SrSnF4 (space group #129), (102) surface plane, terminated by F over F and F, from the bulk band edges | r²SCAN+rVV10 | CBM depth below vacuum 2.80 eV
α-As2Se3, substitutional fluorine impurity at the selenium site, site multiplicity 4, Wyckoff letter e, coordinates 0.13 0.62 0.6 | DD-RSH-CAM | charge-state transition level (+/0) referenced to the VBM 1.13 eV | charge-state transition level (+/0) under the CBM 1.13 eV | charge-state transition level (0/-) referenced to the VBM 1.54 eV | charge-state transition level (0/-) under the CBM 0.72 eV
Ca3Ti2O7 (space group #139), (001) surface plane, terminated by O over Ca | r²SCAN | average surface stress (f_xx + f_yy)/2 (positive in tension) 1.4 N/m
Ag2BeSnS4 (space group #82), substitutional thulium impurity at the silver site, Wyckoff position 2c at (0, 0.5, 0.25), growth conditions giving the defect its lowest formation energy | r²SCAN with HSE06 band edges | E_f(q = +2, E_F = E_VBM) 0.00 eV | E_f(q = 0, E_F = E_VBM) 3.15 eV